Calculated properties

trigonal Ce₂GeCl₂ (P3̄m1) / PBEsol+SOC / density of states N(E) averaged over approximately EF ± 0.2 eV 3.061 states/eV per atom / largest local magnetic moment (spin contribution) 0.777 μB / maximum magnitude of the site-projected orbital moment 0.720 μB
Co3N (P6322), +1.6% biaxial strain in the (10-10) plane / SevenNet-l3i5 (machine-learned potential) / average volume per atom 10.0 Å^3/atom
Mg4Sn3S7 (Imm2) / PBEsol / average volume per atom 20.4 Å^3/atom
rhombohedral Rh₂CoNiAl₄ (R3̄m), on the lattice of Rh2CoPtAl4 / r2SCAN / calculated band gap Eg 0.00 eV
monoclinic In₄SiO₈ (C2/m), at 16 GPa / r2SCAN / electron band mass 0.24 m_e
beta-UCdO₄, +2.4% uniaxial strain along [001] / r2SCAN / strain energy per atom 6.239 meV/atom / uniaxial normal stress (compression negative) 5.767 GPa
rhombohedral Co₃CuAl₃ (R3m), -1.5% uniaxial strain along [0001] / r2SCAN / net magnetic moment μ 0.60 μB/atom
CoCd2 (Fddd) / PBEsol / density of states N(E) averaged over approximately EF ± 0.4 eV 0.722 states/eV per atom / spin polarization near the Fermi level -44.00 % / largest local magnetic moment (spin contribution) 1.174 μB
orthorhombic RbMgAuTe₂ (Cmme) / LDA / calculated band gap Eg 1.87 eV
orthorhombic InGa₃P₂Sb₂ (Cmm2), +1.5% uniaxial strain along [100] / PBEsol / average volume per atom 25.6 Å^3/atom
trigonal ZrHfSnSe₆ (P3m1) / LDA / ΔHf -1.00 eV atom⁻¹
hexagonal TaC (P6₃/mmc), started as NiAs type / PBEsol / longitudinal wave speed cL in a polycrystal 6.359 km s⁻¹ / speed of sound (shear waves, polycrystal) 3.641 km s⁻¹ / Debye temperature from elastic constants 532.9 K [measured: TaC (NaCl type, Fm-3m): Debye temperature 616 K (calorimetric)]